Calculations on tin-doped Hf0.5Zr0.5O2 in the polar Pca2_1 phase, Sn on 6.25% of cation sites (biaxially strained (0%) (111) film, single Hf15Zr15Sn2O64 SQS, coherent polarization reversal, O-crossing path through Pbcm (cation planes traversed)) with DFT (LDA) (remark: the same calculation in r2SCAN+rVV10 missed its lab check; real films switch at far lower fields) yield a forward-switching intrinsic Ec, from the steepest gradient of the energy–polarization path of 16.0 MV/cm and an intrinsic Ec from the steepest slope of the path (backward) of 16.8 MV/cm.

With DFT (PBEsol), we obtain for titanium-doped ZrO2 in the polar Pca2_1 phase, Ti on 12.5% of cation sites (biaxially strained (+2%) (111) film, single Zr28Ti4O64 SQS, coherent polarization reversal, O-crossing path through Pbcm (cation planes traversed)) (remark: the same calculation in r2SCAN+rVV10 missed its lab check; the polar phase is strongly distorted; real films switch at far lower fields) a forward-switching intrinsic Ec, from the steepest gradient of the energy–polarization path of 11.9 MV/cm and an intrinsic Ec from the steepest slope of the path (backward) of 12.9 MV/cm.